First-principles data

Compound & System & Theory & Remark & Defect-induced shift of the same atom's O K-edge onset [eV] & O K-edge absorption centroid shift relative to the same atom without the defect [eV] \\
\hline
a-InGaZnO$_{4}$ (cooling rate 270 K/ps) & O atom (of a hydroxyl; neighbours Zn at 2.00 Å (which has 4 O), In at 2.16 Å (5 O), In at 2.60 Å (6 O); H at 0.977 Å; 0.98 Å from the defect) at interstitial H (charge +1; as a hydroxyl; nearest metals Zn at 2.3 Å, In at 2.5 Å, Zn at 2.8 Å, In at 2.9 Å and Zn at 3.1 Å) & r2SCAN with half a core hole & such values missed their lab check; a learned potential made the glass & 2.16 & 1.36 \\
amorphous phase of In-Ga-Zn-O with 10:1:1 cation stoichiometry & O atom (neighbours Zn at 1.99 Å (which has 4 O), In at 2.17 Å (5 O), In at 2.28 Å (6 O), In at 2.38 Å (6 O); 2.6 Å from the defect) at an O vacancy (charge +2; the missing O was bonded to 3 In; nearest metals In at 2.4 Å, In at 2.6 Å, In at 2.9 Å, In at 2.9 Å and Zn at 3.2 Å) & LAK with a full core hole on r2SCAN geometries & such values missed their lab check; a learned potential made the glass & -0.21 & -0.45 \\
amorphous phase of In-Ga-Zn-O with 1:3:2 cation stoichiometry & O atom (neighbours Ga at 1.85 Å (which has 4 O), Zn at 1.90 Å (4 O), Ga at 2.09 Å (5 O); 3.48 Å from the defect) at an O vacancy (charge +2; the missing O was bonded to 3 Ga; nearest metals Ga at 1.7 Å, Ga at 1.9 Å, Zn at 3.1 Å, Zn at 3.3 Å and Ga at 3.4 Å) & r2SCAN with half a core hole & such values missed their lab check; a learned potential made the glass; includes a lasting rearrangement of the glass & -0.63 & 0.23 \\
amorphous phase of In-Ga-Zn-O with 4:2:3 cation stoichiometry & O atom (neighbours Ga at 1.94 Å (which has 5 O), Zn at 1.96 Å (4 O), In at 2.21 Å (6 O), In at 2.25 Å (5 O); 2.45 Å from the defect) at an O vacancy (charge 0; the missing O was bonded to 3 In and 1 Zn; nearest metals In at 1.9 Å, In at 2.2 Å, Zn at 2.3 Å, In at 2.3 Å and Zn at 3.2 Å) & r2SCAN with a full core hole & such values missed their lab check; a learned potential made the glass; it may ionize in a larger cell & -0.21 & -0.01 \\
amorphous In-Ga-Zn oxide (In:Ga:Zn = 3:1:2) & O atom (neighbours Ga at 1.83 Å (which has 4 O), Zn at 1.98 Å (4 O), In at 2.16 Å (5 O), In at 2.57 Å (5 O); 3.87 Å from the defect) at an O vacancy (charge +2; the missing O was bonded to 3 In and 1 Zn; nearest metals Zn at 1.9 Å, In at 2.3 Å, In at 2.4 Å, In at 2.6 Å and In at 3.4 Å) & r2SCAN with half a core hole & such values missed their lab check; a learned potential made the glass; includes a lasting rearrangement of the glass & -0.39 & -0.01 \\
amorphous Ga$_{2}$O$_{3}$ & O atom (neighbours Ga at 1.87 Å (which has 4 O), Ga at 1.91 Å (4 O), Ga at 1.94 Å (4 O); 2.06 Å from the defect) at an O vacancy (charge +2; the missing O was bonded to 3 Ga; nearest metals Ga at 1.9 Å, Ga at 2.0 Å, Ga at 2.1 Å, Ga at 2.7 Å and Ga at 2.9 Å) & r2SCAN with half a core hole & such values missed their lab check; a learned potential made the glass & -0.33 & -0.35 \\
amorphous phase of In-Ga-Zn-O with 5:1:3 cation stoichiometry & O atom (neighbours In at 2.09 Å (which has 5 O), In at 2.11 Å (5 O), In at 2.15 Å (5 O); 1.93 Å from the defect) at an O vacancy (charge +2; the missing O was bonded to 4 In; nearest metals In at 2.1 Å, In at 2.4 Å, In at 2.5 Å, In at 2.6 Å and Zn at 3.7 Å) & r2SCAN with a full core hole & such values missed their lab check; a learned potential made the glass & -0.21 & -0.15 \\
amorphous phase of In-Ga-Zn-O with 1:2:1 cation stoichiometry & O atom (neighbours Ga at 1.82 Å (which has 4 O), In at 2.06 Å (4 O), In at 2.24 Å (5 O); 3.21 Å from the defect) at an O vacancy (charge +2; the missing O was bonded to 2 Ga and 1 Zn; nearest metals Zn at 2.1 Å, Ga at 2.7 Å, Ga at 2.9 Å, Ga at 3.3 Å and Ga at 3.3 Å) & r2SCAN with half a core hole & such values missed their lab check; a learned potential made the glass; includes a lasting rearrangement of the glass & -0.47 & 0.39 \\
amorphous phase of In-Ga-Zn-O with 2:1:1 cation stoichiometry & O atom (neighbours Zn at 1.86 Å (which has 3 O), In at 2.19 Å (5 O), In at 2.28 Å (5 O), In at 2.47 Å (6 O); 3.86 Å from the defect) at an O vacancy (charge 0; the missing O was bonded to 3 In and 1 Ga; nearest metals In at 1.5 Å, In at 1.9 Å, Ga at 2.4 Å, In at 2.8 Å and Zn at 3.2 Å) & r2SCAN with a full core hole & such values missed their lab check; a learned potential made the glass; includes a lasting rearrangement of the glass & 0.14 & -0.53 \\